First-principles data

[HSEsol] ZnAlSbTe (Pmm2): calculated minimum direct band gap = 1.50 eV, density = 4.99 g cm⁻³, energy above the lowest-energy combination of other phases = 49 meV atom⁻¹
[HSE06 hybrid DFT] HfONH (Pnma): calculated minimum direct band gap = 4.30 eV
[r²SCAN+U] VSiF6 (Fm-3m): calculated minimum direct band gap = 3.54 eV
[HSE06 hybrid DFT] K2AgP (Cmcm): calculated minimum direct band gap = 1.94 eV